We ran transition-state theory on optB88-vdW//r²SCAN+rVV10 on the reaction Ru(EtCp)(NC4H4) → Ru(EtCp)* + NC4H4* (Ru(EtCp)(NC4H4) = (ethylcyclopentadienyl)(pyrrolyl)ruthenium) at a full inhibitor layer of acetic acid (bound by AcOH → C2H3O2* + ½ H2; 7.6 per nm²) on clean Ru(0001) surface (1.57 nm² cell, gas at 10 Pa) (remark: not checked against measurements; a structure isn't fully relaxed; a surface atom is drawn up, over an unknown barrier; from a constrained structure, not a true saddle; its electronic state is in doubt; the final products' energy is unknown; the inhibitors move aside, over an unknown barrier; with estimated vibrations) and found that its log10 of the net rate per site in s⁻¹, ignoring competing reactions (150 °C) is -85.9, its log10 of the net rate per site in s⁻¹, ignoring competing reactions (250 °C) is -69.7 and its log10 of the net rate per site in s⁻¹, ignoring competing reactions (350 °C) is -58.7.
We ran r²SCAN+rVV10 on the reaction Ru(tmm)(CO)3 → Ru(tmm)(CO)2* + CO (Ru(tmm)(CO)3 = tricarbonyl(trimethylenemethane)ruthenium) at a full inhibitor layer of butanoic acid (bound by nPrCOOH + OH* → C4H7O2* + H2O; 3.4 per nm²) on amorphous SiO2 with 4.1 OH per nm² (1.45 nm² cell) (remark: not checked against measurements; one patch of a glass that a learned potential made; the slab has a lower form) and found that its reaction energy (from the separated reactants to the adsorbed products) is 1.17 eV.
We ran LAK on r²SCAN geometries on an O atom (bonded to 3 In and 1 Ga at 1.91 to 2.47 Å) in non-crystalline In–Ga–Zn oxide with [In]:[Ga]:[Zn] = 10:1:1 (defect-free, quenched sample 2) (remark: such values missed their lab check; a learned potential made the glass) and found that its quadrupole coupling C_Q of ¹⁷O is 2.23 MHz.
When a tellurium-on-arsenic substitution in zinc-blende indium monoarsenide in #216 (charge +1, no free-carrier scattering, 1e20 defects/cm³, 300 K, relaxation-time approximation) is calculated with r²SCAN + T-matrix and Boltzmann transport (remark: this method missed its lab check on dopants that give free carriers; the defect's scattering is probably a little low; the host's gap nearly or wholly closes in this functional), the phonon frequency (below which 50% of the heat is carried) is 0.97 THz and the phonon mean free path (below which 50% of the heat is carried) is 360 nm.
When the reaction MoO(OH)Br2* → MoOBr2* + OH* on Mo(110) is calculated with RPBE//rev-vdW-DF2 (remark: this method puts whole depositions too far uphill), the reaction energy (each species adsorbed separately) is -0.07 eV.
When one NO molecule in amorphous hydrogenated silicon carbide (a-SiC:H) containing 42 at.% hydrogen (Si₄₀C₄₄H₆₀ model) (at one cell's bottleneck, centred 1.61 Å from the nearest atom of the undisturbed glass, closest contact N to H 1.92 Å, at the transition state) is calculated with r²SCAN+rVV10 (remark: the glass is a bond-switching model; the search can miss sites where the gas takes an electron or reacts; for the intact gas, which may also react with the glass), the Bader charge of the molecule is -0.13 e, the share of the free molecule's spin that stays on it is 0.95, the bond length in the molecule is 1.173 Å, the largest displacement of an atom of the glass is 0.59 Å and the strain energy of the glass is 0.35 eV.
When single Mo atom on freestanding monolayer 1H-TaS₂ with an O_S substitutional defect in the upper face is calculated with RPBE on rev-vdW-DF2 geometries (remark: not checked against measurements), the barrier to pass through the sheet from its deepest site is 2.79 eV.
When the gas-phase dissociative ionization e⁻ + HfBr(NMe2)3 → HfBr(NMe2)2 + NMe2⁺ + 2 e⁻ is calculated with PBE0-D3(BJ)//ωB97X-D3(BJ) (remark: not checked against measurements; a ground state's spin is unsure; the ion is taken intact, though it has a lower isomer), the thermochemical threshold energy at 0 K is 12.76 eV.